Calculations on Cu2Ag5Au5 in C2/m with r²SCAN yield an electrons per atom (filled shells, Cu 3d) of 9.8, a band centre from the Fermi level (filled shells, Cu 3d) of -2.32 eV, an electrons per atom (filled shells, Ag 4d) of 9.9, a band centre from the Fermi level (filled shells, Ag 4d) of -4.77 eV, an electrons per atom (filled shells, Au 5d) of 9.8 and a band centre from the Fermi level (filled shells, Au 5d) of -4.44 eV.
With r²SCAN, we obtain for Hf2ZrNi4As4 in Pm an electrons per atom (filled shells, Hf 5d) of 3.2, a band centre from the Fermi level (filled shells, Hf 5d) of -3.34 eV, an electrons per atom (filled shells, Zr 4d) of 3.2, a band centre from the Fermi level (filled shells, Zr 4d) of -3.13 eV, an electrons per atom (filled shells, Ni 3d) of 8.9 and a band centre from the Fermi level (filled shells, Ni 3d) of -2.31 eV.
Calculations on Ti4AlCN2 in P63/mmc with r²SCAN yield an electrons per atom (filled shells, N 2p) of 4.1 and a band centre from the Fermi level (filled shells, N 2p) of -5.26 eV.
Calculations on PuNi5 in P6/mmm with r²SCAN yield an electrons per atom (filled shells, Pu 6d) of 3.0, a band centre from the Fermi level (filled shells, Pu 6d) of -3.27 eV, an electrons per atom (filled shells, Pu 5f) of 5.3, a band centre from the Fermi level (filled shells, Pu 5f) of -1.21 eV, an electrons per atom (filled shells, Ni 3d) of 8.8 and a band centre from the Fermi level (filled shells, Ni 3d) of -2.14 eV.
Calculations on TiTe3O8 (titanium tellurite) in Ia-3 with r²SCAN yield an electrons per atom (filled shells, Ti 3d) of 1.9, a band centre from the valence band top (filled shells, Ti 3d) of -3.27 eV, an electrons per atom (filled shells, Te 5s) of 1.4, a band centre from the valence band top (filled shells, Te 5s) of -7.84 eV, an electrons per atom (filled shells, Te 5p) of 1.8 and a band centre from the valence band top (filled shells, Te 5p) of -4.05 eV.
Calculations on Cs2TlIrBr6 in Fm-3m with r2SCAN+rVV10 yield an electrons per atom (filled shells, Cs 5p) of 6.0, a band centre from the valence band top (filled shells, Cs 5p) of -7.56 eV, an electrons per atom (filled shells, Tl 6s) of 1.9, a band centre from the valence band top (filled shells, Tl 6s) of -4.20 eV, an electrons per atom (filled shells, Tl 6p) of 1.0 and an electrons per atom (filled shells, Ir 5d) of 7.6.
With r²SCAN, we obtain for Sr2CaTeO6 in P21/c an electrons per atom (filled shells, Te 5s) of 0.7, a band centre from the valence band top (filled shells, Te 5s) of -8.49 eV, an electrons per atom (filled shells, Te 5p) of 1.2, a band centre from the valence band top (filled shells, Te 5p) of -4.59 eV, an electrons per atom (filled shells, O 2p) of 5.2 and a band centre from the valence band top (filled shells, O 2p) of -1.64 eV.
With r2SCAN+rVV10, we obtain for Ba2SeF2 in Fddd an electrons per atom (filled shells, Ba 5p) of 6.0, a band centre from the valence band top (filled shells, Ba 5p) of -12.08 eV, an electrons per atom (filled shells, Se 4p) of 5.4, a band centre from the valence band top (filled shells, Se 4p) of -0.66 eV, an electrons per atom (filled shells, F 2p) of 5.7 and a band centre from the valence band top (filled shells, F 2p) of -4.74 eV.